When Ir replacing Al (Ir_Al) in aluminum nitride (spin magnetic moments of 1 and 0 μB in charge states -3 and -4, respectively) is calculated with DD-r²SCAN (remark: an unsure charge correction), the mass-weighted displacement ΔQ between charge states -3 and -4 is 4.17 amu^½ Å and the largest shift in atomic position between the relaxed -3 and -4 charge states is 0.26 Å.
When S on O's site next to a vacancy of Ga in β-Ga2O3 [C2/m] (on the Ga site with 4 O neighbours at a mean 1.84 Å and the O site with 3 Ga neighbours at a mean 1.87 Å, net spin 0 μB at charge +1 and 1 μB at charge 0) is calculated with HISS (remark: one charge is never the lowest (negative U); the same atoms are lower as another defect; it has rearranged away from the named sites), the mass-weighted displacement ΔQ between charge states +1 and 0 is 4.24 amu^½ Å and the largest shift in atomic position between the relaxed +1 and 0 charge states is 0.58 Å.
We ran r2SCAN on a pair made of a missing Ga atom and Fe replacing Ga (v_Ga–Fe_Ga) in gallium nitride (spin magnetic moments of 2 and 3 μB in charge states 0 and -1, respectively) (remark: the spin is unsure; may be a broken-symmetry spin state) and found that its mass-weighted displacement ΔQ between charge states 0 and -1 is 1.34 amu^½ Å and its largest shift in atomic position between the relaxed 0 and -1 charge states is 0.07 Å.
When B replacing Be (B_Be) in wurtzite beryllium oxide (spin magnetic moments of 0 and 1 μB in charge states +1 and 0, respectively) is calculated with r2SCAN (remark: one charge is never the lowest (negative U)), the mass-weighted displacement ΔQ between charge states +1 and 0 is 2.75 amu^½ Å and the largest shift in atomic position between the relaxed +1 and 0 charge states is 0.67 Å.
When Te replacing O (Te_O) in corundum (alumina) (spin magnetic moments of 1 and 0 μB in charge states +1 and 0, respectively) is calculated with r2SCAN, the mass-weighted displacement ΔQ between charge states +1 and 0 is 2.56 amu^½ Å and the largest shift in atomic position between the relaxed +1 and 0 charge states is 0.20 Å.
We ran HISS on Zn on Si's site next to interstitial Cu in diamond cubic Si [Fd-3m] (net spin 1 μB at charge 0 and 0 μB at charge -1) and found that its mass-weighted displacement ΔQ between charge states 0 and -1 is 1.74 amu^½ Å and its largest shift in atomic position between the relaxed 0 and -1 charge states is 0.15 Å.
We ran HISS on Ga replacing Mg (Ga_Mg) in magnesium oxide (spin magnetic moments of 1 and 0 μB in charge states 0 and -1, respectively) (remark: one charge is never the lowest (negative U)) and found that its mass-weighted displacement ΔQ between charge states 0 and -1 is 1.50 amu^½ Å and its largest shift in atomic position between the relaxed 0 and -1 charge states is 0.13 Å.
When a pair made of a missing Ga atom and Sn replacing Ga (v_Ga–Sn_Ga) in IGZO [P2/m, no. 10] (ordered cation arrangement, net magnetization 1 μB (q = +1), 2 μB (q = 0), local-minimum rather than ground-state structure for q = +1) is calculated with r2SCAN (remark: may be a broken-symmetry spin state; one charge is never the lowest (negative U); the spin is unsure; one charge would lose its carrier to a band), the mass-weighted displacement ΔQ between charge states +1 and 0 is 1.68 amu^½ Å and the largest shift in atomic position between the relaxed +1 and 0 charge states is 0.09 Å.
We ran HISS on a pair made of the F interstitial and Al replacing Si (Fᵢ–Al_Si) in 4H-silicon carbide (at the h site of Si, total magnetic moment 1 μ_B for q = -1 and 0 μ_B for q = -2) (remark: one charge is never the lowest (negative U); the pair isn't bound at some charges) and found that its mass-weighted displacement ΔQ between charge states -1 and -2 is 2.10 amu^½ Å and its largest shift in atomic position between the relaxed -1 and -2 charge states is 0.28 Å.
When an interstitial H atom close to the interface of amorphous SiO₂ with single-layer MoS₂ (0.4 Å into monolayer MoS₂ from interface 2, bonded to 1 O in charge state +1 and to 1 S in charge state -1) is calculated with HSE06+D3(BJ) (remark: one site in one model; this method missed its lab check; includes rebonding), the mass-weighted displacement ΔQ between charge states +1 and -1 is 5.5 amu^½ Å.
We ran HSE06 on an N vacancy near the interface of SiO2 on the polar faces of GaN (0.7 Å into the GaN from interface 2, the N face, (000-1), of GaN against SiO2, at a site bonded to 3 Ga + 1 Si) (remark: one site in one model; one charge is only metastable; the defect moves or rebonds away from this site; this method missed its lab check; includes rebonding) and found that its mass-weighted displacement ΔQ between charge states +1 and -1 is 12.2 amu^½ Å.
We ran r2SCAN on a zirconium–oxygen divacancy (v_Zr–v_O) in ordered Hf₀.₅Zr₀.₅O₂ [Pc, no. 7] (1Hf+2Zr-coordinated O site (mean 2.11 Å), net spin polarization 1 μB in the -1 charge state and 0 μB in the -2 charge state) (remark: one charge is never the lowest (negative U)) and found that its mass-weighted displacement ΔQ between charge states -1 and -2 is 3.19 amu^½ Å and its largest shift in atomic position between the relaxed -1 and -2 charge states is 0.31 Å.
When substitutional Au (Au_C) in carbon [Fd3̄m, no. 227] (spin magnetic moments of 3 and 2 μB in charge states 0 and -1, respectively) is calculated with HSE06, the mass-weighted displacement ΔQ between charge states 0 and -1 is 1.35 amu^½ Å and the largest shift in atomic position between the relaxed 0 and -1 charge states is 0.09 Å.
When Mg replacing Sn (Mg_Sn) in cassiterite (tin dioxide) (spin magnetic moments of 3 and 2 μB in charge states +1 and 0, respectively) is calculated with HSE06 (remark: the same atoms are lower as another defect; the spin is unsure), the mass-weighted displacement ΔQ between charge states +1 and 0 is 2.63 amu^½ Å and the largest shift in atomic position between the relaxed +1 and 0 charge states is 0.17 Å.
When a pair made of the O interstitial and O replacing N (Oᵢ–O_N) in beta-silicon nitride (3-fold Si-coordinated N site, mean distance 1.73 Å, total magnetic moment 1 μB for q = 0 and 0 μB for q = -1) is calculated with r2SCAN, the mass-weighted displacement ΔQ between charge states 0 and -1 is 3.00 amu^½ Å and the largest shift in atomic position between the relaxed 0 and -1 charge states is 0.36 Å.
When Nb on Hf's site next to Si on Hf's site in monoclinic HfO2 [P21/c] (net spin 1 μB at charge +2 and 0 μB at charge +1) is calculated with DD-r²SCAN (remark: the same atoms are lower as another defect), the mass-weighted displacement ΔQ between charge states +2 and +1 is 3.25 amu^½ Å and the largest shift in atomic position between the relaxed +2 and +1 charge states is 0.23 Å.
We ran HSE06 on Si on Hf's site near the interface of monoclinic HfO2(001) on amorphous SiO2 (interface 1, 1.3 Å deep in monoclinic HfO₂, 7 bonds to O) (remark: one site in one model; this method missed its lab check; includes rebonding) and found that its mass-weighted displacement ΔQ between charge states 0 and -2 is 10.5 amu^½ Å.
When interstitial H near the interfaces of the Si(001)/SiO₂/Hf₀.₅Zr₀.₅O₂ stack (0.7 Å into the amorphous SiO2 from interface 2, the first interface of SiO2 with Hf0.5Zr0.5O2, bonded to 1 O at charge +1, bonded to 1 Hf + 1 Zr at charge -1) is calculated with HSE06 (remark: one site in one model; one charge is only metastable; the H stays a proton, with its electrons on the stack's own atoms; this method missed its lab check; includes rebonding), the mass-weighted displacement ΔQ between charge states +1 and 0 is 13.5 amu^½ Å.
We ran HSE06 on B on Si's site in Si2N2O [Cmc21] (net spin 2 μB at charge +1 and 1 μB at charge 0) and found that its mass-weighted displacement ΔQ between charge states +1 and 0 is 1.15 amu^½ Å and its largest shift in atomic position between the relaxed +1 and 0 charge states is 0.11 Å.
When a Si-vacancy complex (v_Ge–Si_Ge) in germanium (total magnetic moment 0 μB for q = 0 and 1 μB for q = -1, metastable configuration at q = -1) is calculated with HSE06 (remark: the spin is unsure; the pair isn't bound at some charges; depends on the cell's size), the mass-weighted displacement ΔQ between charge states 0 and -1 is 2.93 amu^½ Å and the largest shift in atomic position between the relaxed 0 and -1 charge states is 0.16 Å.
We ran HSE06 on V_Ga near the Al₂SiO₅/(0001)-oriented GaN interface (3.5 Å inside GaN from its Ga-polar (0001) interface with Al₂SiO₅ (interface 1), bonded to 4 N) (remark: one site in one model; the defect moves or rebonds away from this site; includes a wider rearrangement of the stack; not converged with the cell's size; this method missed its lab check; includes rebonding) and found that its mass-weighted displacement ΔQ between charge states +2 and -2 is 20.3 amu^½ Å.
We ran HSE06 on a pair made of a missing In atom and Zn replacing In (v_In–Zn_In) in cubic indium oxide (In sites with 6 O ligands, mean bond length 2.18 Å, and 6 O ligands, mean bond length 2.19 Å, net spin moment 0 μB when the charge is -2 and 1 μB when it is -3, metastable geometry at charge -2) (remark: one charge is never the lowest (negative U); the pair isn't bound at some charges) and found that its mass-weighted displacement ΔQ between charge states -2 and -3 is 7.35 amu^½ Å and its largest shift in atomic position between the relaxed -2 and -3 charge states is 1.35 Å.
When Cr on Cd's site in zinc-blende CdTe [F-43m] (net spin 4 μB at charge 0 and 5 μB at charge -1) is calculated with r2SCAN, the mass-weighted displacement ΔQ between charge states 0 and -1 is 4.97 amu^½ Å and the largest shift in atomic position between the relaxed 0 and -1 charge states is 0.13 Å.
When Al on Si's site next to interstitial F in alpha-quartz SiO2 [P3221] (net spin 1 μB at charge +1 and 0 μB at charge 0) is calculated with HISS (remark: the same atoms are lower as another defect), the mass-weighted displacement ΔQ between charge states +1 and 0 is 2.22 amu^½ Å and the largest shift in atomic position between the relaxed +1 and 0 charge states is 0.17 Å.
We ran DD-r²SCAN on interstitial Ga (Gaᵢ) in gallium phosphide (spin magnetic moments of 0 and 1 μB in charge states +1 and 0, respectively) (remark: one charge is never the lowest (negative U)) and found that its mass-weighted displacement ΔQ between charge states +1 and 0 is 11.73 amu^½ Å and its largest shift in atomic position between the relaxed +1 and 0 charge states is 1.16 Å.
We ran HISS on Fe replacing Ti (Fe_Ti) in anatase titanium dioxide [I4₁/amd, no. 141] (spin magnetic moments of 4 and 3 μB in charge states +2 and +1, respectively) (remark: the same atoms are lower as another defect; the spin is unsure) and found that its mass-weighted displacement ΔQ between charge states +2 and +1 is 2.29 amu^½ Å and its largest shift in atomic position between the relaxed +2 and +1 charge states is 0.21 Å.
We ran DD-r²SCAN on Ag replacing Ga (Ag_Ga) in CuAu-type In₀.₅Ga₀.₅As (spin magnetic moments of 0 and 1 μB in charge states 0 and -1, respectively) (remark: the spin is unsure) and found that its mass-weighted displacement ΔQ between charge states 0 and -1 is 1.30 amu^½ Å and its largest shift in atomic position between the relaxed 0 and -1 charge states is 0.04 Å.
When F on O's site in alpha-quartz GeO2 [P3121] (net spin 0 μB at charge +1 and 1 μB at charge 0) is calculated with r2SCAN (remark: one charge is never the lowest (negative U)), the mass-weighted displacement ΔQ between charge states +1 and 0 is 6.34 amu^½ Å and the largest shift in atomic position between the relaxed +1 and 0 charge states is 0.74 Å.
When an As vacancy near the heterointerface of In₀.₅Ga₀.₅P grown pseudomorphically on GaAs(001) (depth 2.1 Å in GaAs from interface 1, 4 Ga nearest neighbours) is calculated with HSE06 (remark: one site in one model; one charge is only metastable; this method missed its lab check), the mass-weighted displacement ΔQ between charge states +3 and +1 is 14.2 amu^½ Å.
We ran DD-r²SCAN on Cd replacing Zr (Cd_Zr) in m-zirconia (spin magnetic moments of 1 and 0 μB in charge states -1 and -2, respectively) (remark: one charge is never the lowest (negative U)) and found that its mass-weighted displacement ΔQ between charge states -1 and -2 is 2.62 amu^½ Å and its largest shift in atomic position between the relaxed -1 and -2 charge states is 0.19 Å.
We ran HSE06 on an As vacancy near the heterointerface of In₀.₅Ga₀.₅As grown pseudomorphically on InP(001) (d_int = 6.6 Å in In₀.₅Ga₀.₅As (interface #1), 1NN shell: 2 Ga, 2 In) (remark: one site in one model; one charge is only metastable; not converged with the cell's size; this method missed its lab check; includes rebonding) and found that its mass-weighted displacement ΔQ between charge states +1 and -1 is 12.2 amu^½ Å.
When interstitial oxygen near the interface between amorphous SiO₂ and amorphous InGaZnO₄ in model 2 (distance to interface 2 = 1.1 Å, in a-SiO₂, local coordination 1 In + 1 O at q = +1, 3 In at q = -2) is calculated with HSE06 (remark: one site in one model; the glass itself may hold the carrier; includes a wider rearrangement of the stack; the defect moves or rebonds away from this site; this method missed its lab check; includes rebonding), the mass-weighted displacement ΔQ between charge states 0 and -2 is 33.0 amu^½ Å.